First-principles data

the reaction Ru(acac)(CO)2* → Ru(CO)2* + acac* on Al-terminated RuAl(100), acac: acetylacetonate by harmonic transition-state theory on r²SCAN+rVV10//rev-vdW-DF2 (remark: the same calculation in rev-vdW-DF2 missed its lab check on barriers; an earlier saddle may be higher) => log10(kf/s⁻¹) at 200 °C 9.2, log10(kf/s⁻¹) at 300 °C 10.0, log10(kf/s⁻¹) at 400 °C 10.6, log₁₀(k_−1/s⁻¹), reverse step, per site with θ = 1 for each reacting adsorbate, T = 300 °C 10.7
β-Si3N4(0001) with surface densities of 6.0 NH2/nm² and 6.0 NH/nm², etch step (*N)2(*NH)Si(NH2) + HBr(g) → (*N)2(*NH)SiBr + NH3(g) (HBr replacing NH2), surface area of 1.50 nm² per cell by r²SCAN+rVV10 (remark: this method missed its lab check on barriers; a higher saddle may lie on the way; the saddle covers only a later part of the step; the saddle covers only part of the step) => activation energy of the reverse reaction, measured from the adsorbed products 1.41 eV
melt-quenched amorphous InGaZnO4 (quench rate 270 K/ps), Ga atom (bonded to 4 O at 1.84 to 1.92 Å), quenched structure 8, no defects by r²SCAN with semicore states (remark: such values missed their lab check; a learned potential made the glass; the sign means little, as η is near 1) => ⁷¹Ga quadrupolar coupling constant C_Q 11.6 MHz
TiAl3 (space group No. 139), one O atom captured by the Ti monovacancy, oxygen with 3 Al and 1 Ti in its coordination shell by r²SCAN+rVV10 on rescaled r²SCAN geometries (remark: not checked against measurements) => binding energy Eb between the vacancy and the O interstitial (zero-point vibrations omitted, positive if binding is favourable) 1.06 eV, vacancy trap binding energy for the oxygen interstitial (attraction positive, r2SCAN ZPVE included) 1.05 eV
otherwise H-covered Si(001)-2×1, reaction H* + Br* → HBr(g) (recombinative desorption) at neighbouring atoms of two dimers in one row (Si-H and Ge-Br), 2.36 nm² cell by RPBE//r²SCAN+rVV10 (remark: not checked against measurements) => reaction energy ΔEr to the isolated products 2.41 eV
W5Si3 (space group No. 140), vacancies created by randomly removing W atoms, W-site fraction 10%, overall site fraction 6.2/100 by PBEsol => shortest Si–Si distance 2.36 angstrom, minimum Si–W nearest-neighbor distance 2.43 angstrom, shortest W–W distance 2.42 angstrom
Fe(CO)5(s), molecular solid crystallizing in C2/c, primitive cell containing 2 formula units by r²SCAN-D4//rev-vdW-DF2 (remark: the same calculation in rev-vdW-DF2 missed its lab check on differences between like compounds; melting and decomposition are ignored; this method overstates metal-organics' vapor pressures, on average over tenfold) => log10 vapour pressure (Pa) at -100 °C -2.1, log10 vapour pressure (Pa) at -50 °C 1.7, log10 vapour pressure (Pa) at 0 °C 4.0, log10 vapour pressure (Pa) at 25 °C 4.9, T_sub(P_vap = 1 Torr) 231 K
Ge(100)-(2×1):H with one H per dimer atom, etch step (*Ge)2(*GeH)GeH + HBr(g) → (*Ge)2(*GeH)GeBr + H2(g) (HBr replacing H), simulation cell of 1.28 nm² by r²SCAN+rVV10 (remark: its k-points omit Γ, so the gap may be too wide) => position of the slab's highest filled level prior to reaction, with the vacuum level set to zero -4.92 eV, E_LUMO − E_vac of the slab before reaction -3.54 eV, E_HOMO − E_vac of the slab (after the step, any gaseous product desorbed) -5.21 eV